Task: estimate the LDA result for the (0 0 1) monoclinic ScSeS surface (#12) (15.1 Å thin film) (remark: doubtful: it includes the strain energy of another functional's geometry).
Answer: E_surf 0.5 J m⁻²

Task: estimate the r²SCAN+SOC result for the (0 0 1) tetragonal VTiGe surface (#129) (7.0 Å thin film).
Answer: E_surf 1.9 J m⁻²

Task: estimate the r²SCAN+D4 result for the (010) surface of ZnO (Pbca) (9.6 Å film).
Answer: E_surf 1.1 J m⁻²

Q: What does SCAN give for the (1 1 0) cubic SnCaSr surface (#216) (8.2 Å thin film) (remark: doubtful: it includes the strain energy of another functional's geometry)?
A: The E_surf is 0.6 J m⁻².

Task: estimate the r2SCAN result for the (0 1 0) orthorhombic Mo₂W₃V₃ surface (#71) (10.9 Å thin film).
Answer: E_surf 3.2 J m⁻²

Task: estimate the PBEsol+D3(BJ) result for the (001) surface of KLiCu2Br4 (I222) (4.2 Å film) (remark: doubtful: it includes the strain energy of another functional's geometry).
Answer: E_surf 0.2 J m⁻²

Task: estimate the LDA result for the (0 0 1) monoclinic GaLa₂N₃ surface (#15) (5.9 Å thin film) (remark: doubtful: it includes the strain energy of another functional's geometry).
Answer: E_surf 1.5 J m⁻²

Task: estimate the PBEsol result for the (101̄1) trigonal Ac₂S₂Te surface (#164) (11.1 Å thin film).
Answer: E_surf 0.9 J m⁻²

Task: estimate the r2SCAN result for the (0 1 0) monoclinic BiGaSr₄ surface (#15) (14.7 Å thin film).
Answer: E_surf 0.3 J m⁻²

Task: estimate the PBEsol result for the (1 0 0) orthorhombic IrPTe surface (#31) (9.6 Å thin film).
Answer: E_surf 1.5 J m⁻²

Q: What does r2SCAN give for the (1 1 0) tetragonal InCrHf₂ surface (#123) (6.9 Å thin film) (remark: doubtful: the cells may be in different spin or electronic states, so their differences needn't come from the stated change)?
A: The E_surf is 1.6 J m⁻².

Q: What does WC give for the (0 1 0) orthorhombic RhZrAs surface (#62) (5.9 Å thin film) (remark: doubtful: it includes the strain energy of another functional's geometry)?
A: The E_surf is 2.2 J m⁻².

Q: What does PET-OMat-S (machine-learned potential) give for the (112̄0) rhombohedral ZrYP₂ surface (#166) (13.3 Å thin film)?
A: The E_surf is 1.4 J m⁻².

Task: estimate the HISS result for the (0001) rhombohedral Ni₃Ta surface (#166) (19.2 Å thin film) (remark: doubtful: it includes the strain energy of another functional's geometry).
Answer: E_surf 2.5 J m⁻²

Task: estimate the PET-OMat-S (machine-learned potential) result for the (11-20) surface of La2FeSnO6 (R-3) (8.7 Å film) (remark: not the ground state).
Answer: E_surf 0.9 J m⁻²

Q: What does PBEsol give for the (1 1 0) tetragonal RhRu₄Ti₅ surface (#123) (6.5 Å thin film)?
A: The E_surf is 2.7 J m⁻².

Task: estimate the BEEF-vdW result for the (1 1 0) orthorhombic Ti₃PN surface (#63) (12.1 Å thin film) (remark: doubtful: it includes the strain energy of another functional's geometry).
Answer: E_surf 2.3 J m⁻²

Task: estimate the PBEsol result for the (100) surface of AcOBr (P4/nmm) (4.3 Å film).
Answer: E_surf 0.5 J m⁻²

Q: What does HSE06 give for the (0 1 0) monoclinic La₆SbBi₅ surface (#12) (20.8 Å thin film) (remark: doubtful: it includes the strain energy of another functional's geometry)?
A: The E_surf is 0.9 J m⁻².

Q: What does r2SCAN give for the (11-20) surface of BeCd2ZnS4 (R3m) (3.8 Å film)?
A: The E_surf is 0.3 J m⁻².

Task: estimate the PBEsol result for the (1 0 1) tetragonal silver tetraiodocadmate surface (#121) (5.7 Å thin film).
Answer: E_surf 0.1 J m⁻²

Q: What does HSE06 give for the (1 0 0) tetragonal Co₃FeSc₄ surface (#139) (4.3 Å thin film) (remark: doubtful: it includes the strain energy of another functional's geometry)?
A: The E_surf is 1.1 J m⁻².

Q: What does HSE06 give for the (1 0 0) tetragonal MgCaP surface (#139) (8.2 Å thin film) (remark: doubtful: it includes the strain energy of another functional's geometry)?
A: The E_surf is 0.9 J m⁻².

Q: What does BEEF-vdW give for the (11-20) surface of HCoO2 (R-3m) (11.4 Å film) (remark: doubtful: it includes the strain energy of another functional's geometry)?
A: The E_surf is 1.6 J m⁻².